Simulation summary

the gas-phase ligand exchange HfCl4 + BBr3 → HfBrCl3 + BBr2Cl by PW6B95-D3(BJ)//ωB97X-D3(BJ) (remark: not checked against measurements) → singlet TS enthalpy at 298 K with respect to the isolated reactants (step 1 of 2) 6.9 kJ mol⁻¹
Ta in Im-3m, in tension along [110], other stresses relaxed by r²SCAN (remark: past the first instability in r2SCAN) → length of the most stretched Ta–Ta bond at 7.5% tensile strain 2.970 Å
amorphous gallium zinc oxide with an atomic Ga:Zn ratio of 1:1, Ga atom (bonded to 4 O; 3.64 Å from the defect) at interstitial H (charge -1; as H on metal; nearest metals Zn at 1.6 Å, Zn at 1.7 Å, Ga at 2.8 Å, Ga at 3.3 Å and Zn at 3.4 Å) by HSE06 on r²SCAN geometries (remark: such values missed their lab check; a learned potential made the glass; usually not the lowest form at this charge; includes a lasting rearrangement of the glass; the sign means little, as η is near 1) → ⁷¹Ga NMR quadrupolar coupling parameter C_Q -13.2 MHz
Al7BN8 in Cm, Pd on B's site, an ordered alloy by DD-RSH-CAM → dNN(Pd–N) at q = -1 2.16 Å, distance of the Pd atom from the lattice site, charge -1 0.17 Å, dNN(Pd–N) at q = -2 2.19 Å, distance of the Pd atom from the lattice site, charge -2 0.19 Å, dNN(Pd–N) at q = -3 2.30 Å, distance of the Pd atom from the lattice site, charge -3 0.31 Å
clean InN(0001)-(2×2) with In adatoms, neutral Zn atom on In's site, in-plane supercell area 1.30 nm² by r²SCAN+rVV10 (remark: includes a rearrangement of the surface; the polar slab has an unscreened field; the reference's carrier lies at the surface, so it depends on that one's depth) → Bader charge of the Zn atom (in the top atomic layer (a site that bears an adatom)) 1.05 e
reaction Ru(PhEt)* → Ru(cyclo[C(CHCH3)CHCHCHCHCH])* + H* on Ru(0001), PhEt: ethylbenzene by harmonic transition-state theory on optB88-vdW//rev-vdW-DF2 (remark: the same calculation in rev-vdW-DF2 missed its lab check on barriers; an adsorbate's ring lies on the surface, and has nearly left its metal) → log10 of the reverse rate constant in s⁻¹ at 300 °C, per site at unit coverages 2.8
zinc-blende gallium monoarsenide, vacancy on the As sublattice adjacent to a substitutional O impurity at the As site, spin magnetic moments of 0 and 1 μB in charge states 0 and -1, respectively by HSE06 (remark: one charge is never the lowest (negative U); the same atoms are lower as another defect) → transition level ε(0/1-) measured from the VBM 1.21 eV, transition level ε(0/1-) measured down from the CBM 0.14 eV
amorphous indium zinc oxide with an atomic In:Zn ratio of 2:1, In atom (neighbours O at 2.15, 2.19, 2.20 and 2.20 Å; H at 1.74 Å; nearest metal Zn at 3.08 Å; 1.74 Å from the defect) at an O vacancy with one H 3.7 Å away (charge -1; as H on metal; the missing O was bonded to 1 In and 2 Zn; the metals nearest to the vacant site are Zn at 1.7 Å, In at 1.8 Å, Zn at 1.8 Å, Zn at 3.0 Å and In at 3.4 Å) by LAK ΔSCF on r²SCAN geometries (remark: not checked against measurements; a learned potential made the glass; it may ionize in a larger cell; metals trap two of the electrons, and in HSE06 such forms are almost never as stable as charge +1; without the cell's charged background, about 0.2 eV higher per unit of positive charge) → EB(In 3d) − ⟨EB(In 3d, defect-free film)⟩ 0.04 eV
interstitially incorporated Ir in amorphous WO3, electron chemical potential at midgap by r²SCAN+rVV10 on r²SCAN geometries (remark: not checked against measurements; a learned potential made the glass) → lowest-energy charge state 3 e
hafnium zirconate (HfZrO4) in Pc, No. 7, substitutional F impurity at the O site adjacent to a substitutional Al impurity at the Zr site, polar orthorhombic, layer-by-layer Hf/Zr ordering on (001), defect charge -1, total spin 1/2, O site (nearest neighbors: 1 Hf + 2 Zr, avg. 2.11 Å), defect point group ≈ C1 by DD-PBE0 on HSE06 geometries → total spin population on the Al atoms 0.00 electrons, total spin population on the F atoms 0.05 electrons, total spin population on the Hf atoms 0.16 electrons, total spin population on the O atoms 0.27 electrons, total spin population on the Zr atoms 0.52 electrons
zinc-blende GaSb in F-43m, O on Sb's site, net spin 1 μB at charge 0 and 0 μB at charge -1, in a metastable form at charge -1 by DD-r²SCAN (remark: one charge is never the lowest (negative U)) → transition level ε(0/1-) measured from the VBM 0.50 eV, transition level ε(0/1-) measured down from the CBM 0.20 eV
GaAl3P4 in P-43m, Cl on P's site, an ordered alloy, with the pure elements as reservoirs by rev-vdW-DF2 with HSE06 band edges (remark: not checked against measurements) → formation energy with the Fermi level at midgap 0.64 eV, defect charge state q (EF at midgap) 2 e